DFT results

- GaN: GaN with 1 C, 1 Ga and 1 O added, and 2 N removed, in charge state +1, structure c97fc1: our DFT code (PBEsol) relative energy (starting structure = 0) -0.50 eV
- tetragonal ThRu2P2 in No. 139: r2SCAN+rVV10 formation energy from the elements -1.09 eV atom⁻¹
- orthorhombic HgBeO2 in No. 66: r2SCAN+rVV10 calculated minimum vertical gap between the valence and conduction bands 2.93 eV
- Heusler LuPd2In in No. 225, (110)-oriented surface: r²SCAN surface energy 1.19 J/m2
- tetragonal Th2Ge in No. 140, (001)-oriented surface: r²SCAN surface energy 1.34 J/m2
- tetragonal LiOH (lithium hydroxide) in No. 129: HSE calculated minimum vertical gap between the valence and conduction bands 6.13 eV
- tetragonal Be2SiO4 (beryllium silicate) in No. 122: DD-r2SCANH DD-r²SCANH Eg(min. direct) − Eg(fundamental) 0.06 eV
- hexagonal ThRu2Be3 in No. 191: r²SCAN formation energy from the elements -0.23 eV atom⁻¹
- GaSb, doped with 10^17.8 cm⁻³ Zn, grown at 700 °C with anion share 0.8 and 10^−1 bar of hydrogen, annealed at 400 °C: VASP (PBEsol with hybrid band edges) log10 of the hole concentration in cm⁻³ 18.30, log10 of the compensating charge concentration in cm⁻³ 15.54, decimal logarithm of the solubility in atoms per cubic centimetre 20.44, supersaturation Δμ -1.03 eV
- tetragonal Ra3BiBO3 in No. 113: r2SCAN+rVV10 formation energy from the elements -2.37 eV atom⁻¹
- cubic Na2Ca3Pd8Pb3 in No. 221, (110)-oriented surface: r2SCAN+rVV10 surface energy 0.82 J/m2
- orthorhombic LiGaO2 (lithium gallate) in No. 33: r2SCAN+rVV10 electron density-of-states effective mass 0.41 m0, smallest principal value of the conduction-band effective mass tensor 0.41 m0, effective electron mass mn* in the direction of largest mass 0.44 m0, interband spacing to the next-higher band at the electron band edge 3.45 eV, valence-band DOS effective mass 2.38 m0, minimum eigenvalue of the hole effective-mass tensor 0.91 m0
- orthorhombic LaOs2B2 in No. 70, (111)-oriented surface: RPBE RPBE E_ads(N2, molecular) -1.05 eV
- monoclinic Lu2Hf in No. 12: r²SCAN maximum on-site magnetic moment 0.13 Bohr magnetons, magnetization 0.08 T, magnitude of the spin polarization at the Fermi level 17 %, ferromagnetic stabilization energy relative to the lowest competing magnetic order 8 meV per magnetic atom
- Rh3In/Os(0001) under +2% strain at 110 °C and 10000 Pa: our DFT code (PBE) lowest second-layer exchange energy 1.26 eV, energy barrier for O + H 1.16 eV, log10 of the cleaning time in s 0.78
- 60 nm Ge layer doped with 1×10²⁰ cm⁻³ As on a substrate doped with 1×10¹⁷ cm⁻³ Ga after annealing at 830 °C for 0.012 s: VASP (r2SCAN) with the Fermi model active surface dopant concentration Ns 3.68 10¹⁹ cm⁻³
- La4NiBe in Amm2, (001) surface: r²SCAN surface energy 0.63 J/m2
- GaSe grown in a hydrogen ambient (10^0 bar, 500 °C, anion share 1) with P at a doping level of 10^20.7 cm⁻³ and given a post-growth anneal at 500 °C: HSE06 defect energies in mass-action equilibrium log10 of the hole concentration in cm⁻³ 18.72, log10 of the compensating charge concentration in cm⁻³ 12.71
- cubic inverse perovskite Ca3SiO, (110)-oriented surface, same facet, different termination: r2SCAN+rVV10 (remark: may be polar) surface energy 1.62 J/m2
- HfO2: monoclinic HfO2 with 2 C and 1 N added, and 1 O removed, in charge state +1, structure cf6d2d: our DFT code (PBEsol) relative energy (starting structure = 0) -2.34 eV
- Si: the Si(001) surface with 2 As, 1 P and 1 H added, structure 6ce82b: r²SCAN relative energy (starting structure = 0) -4.22 eV
- hexagonal Na3WO4Br in No. 186: r²SCAN mean atomic volume 20.6 A^3/atom
- V2CP MAX phase in P63/mmc, (0001) surface: r2SCAN+rVV10 surface energy 2.40 J/m2
- orthorhombic BaAuSn in No. 62, (211)-oriented surface: r²SCAN (remark: perhaps lowered by a distortion) surface energy 0.41 J/m2